HSE06 run on monoclinic Cs₂SrCaBr₆ (space group C2/m, No. 12) finished: calculated VBM–CBM gap = 5.7 eV